the reaction HCN* → CN* + H* on Al-terminated θ-CuAl2(001) was studied in rev-vdW-DF2 (remark: the surface itself rearranges), where its C-H distance in the transition state (breaking bond) equals 1.58 Å, its magnitude of the transition state's imaginary frequency (rigid slab) equals 568 cm-1, its net Bader charge on the adsorbate in the transition state equals -1.72 e and its zero-point correction to the forward barrier equals -0.14 eV.
The migration of a substitutional Ir impurity atom into a neighboring V_Ru in Ru (elemental ruthenium) (P6_3/mmc) (migration path of 2.64 Å, initial-to-final site vector (0.33, 0.67, 0.5) in crystal coordinates) was studied in RPBE + a wind-force scattering model (remark: the same calculation in r2SCAN missed its lab check; its sign is often wrong in transition metals), where its electron-wind coefficient K, the wind's effective charge times the resistivity (negative if pushed along the electron flow) (current along the jump) equals 98 μΩ cm.
polar orthorhombic (Pca21) HfO2 with Al on 12.5% of the cation sites and compensating vacancies on 3.12% of the O sites ((111) growth plane, -2% biaxial strain, disorder represented by a single quasi-random Hf28Al4O62 supercell) was studied in HSE06 on r²SCAN+rVV10 geometries (remark: not checked against measurements; a more distorted form of the stress-free polar phase is lower), where its calculated band gap (counting any defect levels) equals 5.37 eV.
Within B2GP-PLYP-D3(BJ)//ωB97X-D3(BJ), gaseous W(CO)2(NO) (name: dicarbonyl(nitrosyl)tungsten) (remark: not checked against measurements; spin-contaminated; a ground state's spin is unsure) is found to have an adiabatic electron affinity of 1.62 eV.
Within rev-vdW-DF2//r²SCAN+rVV10, the reaction O-H* + MoCl5 → O-MoCl4* + HCl at a full inhibitor layer of acetylacetone (enol) (bound by Hacac + OH* → C5H7O2* + H2O; 3.1 per nm²), less one molecule per cell, on amorphous Ta2O5 with 4.7 OH per nm² (1.27 nm² cell) (remark: not checked against measurements; one patch of a glass that a learned potential made; the slab has a lower form) is found to have a transition-state energy (relative to the separated reactants) of -0.62 eV, an activation barrier (from the adsorbed state) of 0.61 eV, a shift of the transition-state energy by the inhibitor (inhibited less uninhibited surface, each at its best site) of 1.32 eV, a reaction energy (from the separated reactants to the adsorbed products) of -1.54 eV and a reaction energy (from the separated reactants to the separated products) of -1.20 eV.
the surface reaction CHCHO* + O* ⟶ CHCO* + OH* on the W(110) slab was studied in rev-vdW-DF2, where its C-H distance in the transition state (breaking bond) equals 1.50 Å, its H-O distance in the transition state (forming bond) equals 1.24 Å, its magnitude of the transition state's imaginary frequency (rigid slab) equals 1410 cm-1, its net Bader charge on the adsorbate in the transition state equals -2.45 e and its zero-point correction to the forward barrier equals -0.15 eV.
Within ωB97M-V//r²SCAN+rVV10, SnCl4(ads) on β-Si3N4(0001), surface termination 6.0 NH2/nm² + 6.0 NH/nm² (associative (non-dissociative) adsorption at 0.67 nm⁻²) (remark: not checked against measurements) is found to have an adsorption energy (negative if bound) of -1.12 eV.
Within r²SCAN ΔSCF, an O atom (neighbours Zn at 1.93 Å (which has 4 O), Ga at 2.03 Å (5 O), In at 2.16 Å (6 O); 3.89 Å from the defect) at an O vacancy holding one H (charge -1; as H on metal; the missing O was bonded to 1 In, 1 Ga and 1 Zn; nearest metals Zn at 1.8 Å, In at 2.3 Å, Ga at 2.8 Å, Zn at 3.2 Å and Ga at 3.5 Å) in amorphous In-Ga-Zn-O (In:Ga:Zn = 1:3:2) (remark: not checked against measurements; a learned potential made the glass; metals trap two of the electrons, and in HSE06 such forms are almost never as stable as charge +1; includes a lasting rearrangement of the glass; without the cell's charged background, about 0.2 eV higher per unit of positive charge) is found to have a core-level O 1s binding-energy shift (relative to its element's mean in the defect-free film) of -0.63 eV.